Calculated properties

Compound & Symmetry & Case & Theory & Remark & Specific surface energy [J m-2] \\
\hline
Ge$_2$As$_2$S$_7$ & Pna2$_1$, #33 & (001)-oriented surface & r2SCAN meta-GGA & - & 0.01 \\
InBi & P4/mmm, #123 & (201)-oriented surface & r2SCAN meta-GGA & perhaps lowered by a distortion & 0.23 \\
Zr$_4$O$_5$N$_2$ & Aea2, #41 & (111)-oriented surface & r2SCAN meta-GGA & - & 1.07 \\
ScTaO$_4$ & P$\bar{4}$2$_1$m, #113 & (110)-oriented surface & r2SCAN meta-GGA & - & 0.96 \\
Rh$_6$Sn$_5$Bi & P2$_1$/m, #11 & (010)-oriented surface & r2SCAN meta-GGA & - & 1.37 \\
NiPtPb$_2$ & P$\bar{3}$m1, #164 & (10$\bar{1}$1)-oriented surface, NM calculation & r2SCAN meta-GGA & - & 0.96 \\
NiCu$_3$ & Pm$\bar{3}$m, #221 & (100)-oriented surface, NM calculation & r2SCAN meta-GGA & - & 1.99 \\
Ta$_2$BeB$_2$ & P4/mbm, #127 & (301)-oriented surface & r2SCAN meta-GGA & - & 2.86 \\
Cs3TlCu4Ge4Se12 & P4cc & (101) surface & r2SCAN meta-GGA & - & 0.21 \\
IrSb & P63/mmc & (11-20) surface & r2SCAN meta-GGA & - & 1.16 \\
Al$_2$WN$_4$ & I$\bar{4}$2d, #122 & (101)-oriented surface & r2SCAN meta-GGA & may be polar & 2.53 \\
MgBe$_3$GeN$_4$ & P3m1, #156 & (11$\bar{2}$0)-oriented surface & r2SCAN meta-GGA & - & 1.88 \\